First-principles data

Ga7AlSb8 in P3m1 was studied in PET-OMAD-S (machine-learned potential), where its incompressibility equals 48 GPa.
TiGeO4 in Cmmm was studied in DFT (PBEsol), where its incompressibility equals 234 GPa.
hexagonal Na3Bi in P6_3/mmc was studied in DFT (PBEsol), where its incompressibility equals 18 GPa.
Au2NiIn in Pmmm was studied in DFT (PBE), where its incompressibility equals 142 GPa.
Within MACE-MPA-0 (machine-learned potential), WMoN2 in Cc (remark: doubtful) is found to have an incompressibility of 448 GPa.
Cu3Au-type Pt3Pb was studied in PW91, where its incompressibility equals 170 GPa.
Within PBE+D3(BJ), half-Heusler LiZnAs in F-43m is found to have an incompressibility of 61 GPa.
Within DFT (PBE), SnGe in F-43m is found to have an incompressibility of 43 GPa.
TiNbGe4 in F222 was studied in PET-MAD-S 1.6 (machine-learned potential), where its incompressibility equals 122 GPa.
wurtzite AlAs in P6_3mc was studied in PET-OMat-S (machine-learned potential), where its incompressibility equals 67 GPa. Experiment gives AlAs (zincblende, F-43m) a bulk modulus of 74 GPa.
Within DFT (PBEsol), Zr3Tl in Pm-3n is found to have an incompressibility of 109 GPa.
cubic perovskite CsMnF3 was studied in DFT (r2SCAN), where its incompressibility equals 70 GPa.
GeSi7C8 in P3m1 was studied in PET-OMat-S (machine-learned potential), where its incompressibility equals 203 GPa.
Within PET-OMat-S (machine-learned potential), Os in P63/mmc is found to have an incompressibility of 384 GPa. Experimentally, it has a bulk modulus of 395 GPa (hexagonal, helium pressure medium, high-pressure X-ray diffraction).
Within PET-MAD-S 1.6 (machine-learned potential), LiAlTaP3 in Ama2 is found to have an incompressibility of 59 GPa.
Within DFT (PBE), NaCl-type CuO (remark: doubtful) is found to have an incompressibility of 178 GPa.